crystal  space group  system  theory  remark  result
Ta2W2Co  I4/mmm  -  PET-OMat-S (machine-learned potential)  not the ground state  heat of formation -0.08 eV per atom
Ba2CuSi2O7  P-42_1m  under 2 GPa  HSE06 hybrid DFT  -  maximum site-projected spin moment 0.782 μ_B
Mo2O2ICl7  P1  -1.5% biaxial strain parallel to (100)  rev-vdW-DF2  -  CBM effective mass 1.17 m_e
Zr2S2SeTe  Pm  -  HSE06 hybrid DFT  -  calculated E_g (direct) 0.812 eV; m_h* (harmonic average over directions) 0.407 m_e
MoPt3Cu2  P4/mmm  +0.5% biaxial strain parallel to (001)  r2SCAN-L  -  cell volume per atom 14.4 Å^3/atom
Au2TiF6  P-31m  -  DFT (PBEsol)  -  min. optical phonon freq. at Γ (imag. as negative) -31.32 cm-1
RuPd2NiSi4  Pm  -  r2SCAN meta-GGA  -  mass per unit volume 7.349 g/cc; average nearest-neighbor distance 2.380 angstrom; lattice parameter along the a axis 5.560 angstrom; lattice parameter b 3.156 angstrom; c lattice constant 6.244 angstrom; lattice parameter β (conventional cell) 90.28 °
Zn2HgSe3  P1  -  DFT (PBEsol)  -  cell volume per atom 21.8 Å^3/atom
CaIn2Sb  P4/mmm  under 4.5 GPa  PET-OMat-S (machine-learned potential)  -  cell volume per atom 25.0 Å^3/atom
C26H28N4O2  P2_1/c  under 0.5 GPa  r2SCAN+D3(BJ)  doubtful: the cell isn't fully relaxed  min. optical phonon freq. at Γ (imag. as negative) 27.93 cm-1
C8H18N2O4  C2/m  under 1 GPa  r2SCAN+D3(BJ)  doubtful  CBM effective mass 1.96 m_e
C6N4  P2_1/c  -  DD-PBE0  -  calculated E_g (direct) 4.916 eV
In3Al2P3Sb2  Imm2  -  TM  -  onset energy of strong light absorption (abs. coeff. 10/μm) 2.145 eV; reflectivity at 589 nm 37.22 %; refractive index at 589 nm 4.082; extinction coefficient at 589 nm 0.425; refractive index at 193 nm 1.053; extinction coefficient at 193 nm 2.338
Ba2CoB2O6  R-3m  +2.4% biaxial strain in the (0001) plane  DFT-LDA  -  spin polarisation near the Fermi level -99.94 %; maximum site-projected spin moment 2.517 μ_B
LuBiC3N6  R3  -  DFT (PBEsol)  -  calculated band-gap energy 2.69 eV
MnNi6  C2/m  -  SevenNet-l3i5 (machine-learned potential)  without LO-TO splitting  ω_max(Γ) 290 cm-1
Mn2RuGaN  P4/mmm  -  PET-OMat-S (machine-learned potential)  -  VRH shear modulus G 88.02 GPa; Hill-averaged Young's modulus 224.4 GPa; stiffness matrix element C11 292.3 GPa; stiffness matrix element C12 113.3 GPa; stiffness matrix element C13 90.55 GPa; stiffness matrix element C33 318.4 GPa
YCrO3  Pnma  -0.8% uniaxial strain parallel to [100]  r2SCAN+rVV10  not the ground state  net magnetization 0.60 μB per atom
Ca2Zn4AlGa3  C222  -  r2SCAN meta-GGA  without LO-TO splitting  ω_max(Γ) 260 cm-1
ZrTi2Pd5  P4/mmm  -  HSE06 hybrid DFT  -  calculated band-gap energy 0.00 eV
cubic perovskite PbHfO3  -  -  DFT (PBEsol)  -  heat of formation -2.63 eV per atom
Ba5As3  P6_3/mcm  +1.5% biaxial strain parallel to (0001)  MACE-MPA-0 (machine-learned potential)  -  elastic strain energy 3.223 meV per atom; average in-plane normal stress (+ tensile, − compressive) 0.887 GPa
HfTaS2Se2  C2/m  -2.25% biaxial strain in the (100) plane  OFR2  -  DOS within ~0.2 eV of E_F 0.331 states/eV per atom
C9H5N  P-1  -  optB88-vdW  -  calculated E_g (direct) 2.946 eV